With r2SCAN, we obtain for K1 Nb1 O7 Si2 (P4bm) a calculated band gap of 4.13 eV.
Calculations on Ce1 F6 La1 (Amm2) with HSE06 yield a calculated band gap of 4.77 eV.
With HSE06, we obtain for Co1 Pd2 Te2 (Ibam) a calculated band gap of 0.00 eV.
Calculations on Au1 Cl8 Cu2 Rb3 (P-3m1) with HSE06 yield a calculated band gap of 0.00 eV.